DFT results

compound & system & theory & remark & log10 of the site-normalised net rate (s⁻¹) at 150 °C, parallel reactions not considered & log10 of the site-normalised net rate (s⁻¹) at 250 °C, parallel reactions not considered & log10 of the site-normalised net rate (s⁻¹) at 350 °C, parallel reactions not considered \\
\hline
non-crystalline SiO₂ with 4.1 surface OH groups per square nanometer & reaction O-H* + RuCp2 → O-Ru(C5H5)* + CpH (RuCp2 = bis(cyclopentadienyl)ruthenium) at a full inhibitor layer of (dimethylamino)trimethylsilane (bound by SiMe3(NMe2) + H* → SiC3H9* + C2H7N; 2.8 per nm²), less one molecule per cell,, 1.45 nm² cell, gas at 10 Pa & transition-state theory on rev-vdW-DF2//r²SCAN+rVV10 & not checked against measurements; one patch of a glass that a learned potential made; the slab has a lower form; with estimated vibrations & -20.7 & -16.9 & -14.3 \\